Calculated properties

Within r²SCAN+rVV10, the reaction Hf(N2H4)* + 4 F* → Hf vacancy + HfF4(N2H4)(g) at a top Hf atom (originally bonded to 6 F; already out on the surface, 6.3 Å from its lattice site) on fluorinated (-111) surface of monoclinic HfO2 with 18.3 F atoms per nm² (rebuilt surface geometry, in-plane cell area 1.31 nm²) (remark: not checked against measurements; the surface has many rebuilt forms, and lower ones may exist; the surface is metastable, as it has a lower form) is found to have a desorption energy of the etch product of 3.10 eV.

The reaction Al(CO)* + 3 F* → Al vacancy + AlF3(CO)(g) at a top Al atom (originally bonded to 6 F) on α-AlF3(01-12) at its sixfold site (1.92 nm² cell) was studied in RPBE//r²SCAN+rVV10 (remark: not checked against measurements; a state may be metastable), where its desorption energy of the etch product equals 2.69 eV.